Simulation summary

r2SCAN+U run on Fe₉Al₇O₂₄ (No. 1) (remark: the magnetic order is undecided) finished: net magnetic moment μ = 0.4 μB/atom
r2SCAN meta-GGA run on ordered NiGe₀.₅Si₀.₅ (No. 11) finished: net magnetic moment μ = 0.0 μB/atom
r2SCAN0 run on Ba₃Ga₄O₉ (No. 2) finished: net magnetic moment μ = 0.0 μB/atom
r2SCANh run on Y₂Mo₂O₇ pyrochlore finished: net magnetic moment μ = 0.4 μB/atom
r2SCANh run on HgCd₂Se₃ (No. 43) finished: net magnetic moment μ = 0.0 μB/atom
r2SCAN+rVV10 run on Cs₂Ag₂ZrSe₄ (No. 132) finished: net magnetic moment μ = 0.0 μB/atom
r2SCAN meta-GGA run on Mn₄Co₃ (No. 139) finished: net magnetic moment μ = 0.0 μB/atom
r2SCAN meta-GGA run on Fe4CoAl2 (R-3m) finished: net magnetic moment μ = 1.5 μB/atom
r2SCAN+rVV10 run on BiScTe₂ (No. 166) finished: net magnetic moment μ = 0.0 μB/atom
r2SCAN meta-GGA run on Y2AsSe (R-3m) finished: net magnetic moment μ = 0.0 μB/atom
r2SCAN meta-GGA run on Hf₆C (No. 164) finished: net magnetic moment μ = 0.0 μB/atom
r2SCAN meta-GGA run on NaBaFe₄As₄ (No. 65) finished: net magnetic moment μ = 0.0 μB/atom